Calculated properties

| Compound | Space group | Functional | Result |
|---|---|---|---|
| Li2Ba2PAs | P-6m2 | HLE16 | mean electronic relative permittivity 6.961; long-wavelength refractive index (mean over directions) 2.638 |
| KBrCl2 | R-3m | AM05 | mean electronic relative permittivity 2.586; long-wavelength refractive index (mean over directions) 1.608; birefringence (extraordinary less ordinary index) 0.567 |